Simulation summary

formula	space group	case	method	result
TiHfCN	R3m	+2.4% [1-100] uniaxial strain	DFT-PBEsol	density of electronic states g(E) within roughly 0.2 eV on either side of the Fermi level 0.308 states/eV per atom; average v_F 6.379 10⁵ m/s
CoZrP2	P4/nmm	+3% [001] uniaxial strain	DFT (LDA)	density of electronic states g(E) within roughly 0.2 eV on either side of the Fermi level 0.603 states/eV per atom
Co2CuAl2	I4/mmm	-	DFT-PBE	density of electronic states g(E) within roughly 0.2 eV on either side of the Fermi level 0.701 states/eV per atom; spin polarization near the Fermi level -52.34 %; max. atomic spin moment m_s 1.312 μ_B
ordered W0.25Mo0.75	R-3m	-	WC	density of electronic states g(E) within roughly 0.2 eV on either side of the Fermi level 0.581 states/eV per atom; average v_F 7.496 10⁵ m/s
CoAu2InBi	P3m1	-	WC	density of electronic states g(E) within roughly 0.2 eV on either side of the Fermi level 1.006 states/eV per atom; spin polarization near the Fermi level -57.30 %; max. atomic spin moment m_s 1.738 μ_B
WPtNi	Imm2	+2.4% shear strain between [001] and [100]	DFT-PBEsol	density of electronic states g(E) within roughly 0.2 eV on either side of the Fermi level 0.580 states/eV per atom; average v_F 4.572 10⁵ m/s; elastic strain energy 2.012 meV per atom; shear stress σ_s 1.959 GPa
PdCo3GeSi3	R3	(0001) biaxial strain, ε = +2%	DFT-PBEsol	density of electronic states g(E) within roughly 0.2 eV on either side of the Fermi level 0.442 states/eV per atom
Fe2CoPdNi4	Pmmm	-	PW91	density of electronic states g(E) within roughly 0.2 eV on either side of the Fermi level 0.620 states/eV per atom; spin polarization near the Fermi level -51.37 %; max. atomic spin moment m_s 2.853 μ_B